Simulation summary

MS-PBEl predicts that AlBaP2O8 in P-3m1 (remark: doubtful: it includes the strain energy of another functional's geometry) has a formation energy of -2.53 eV/atom.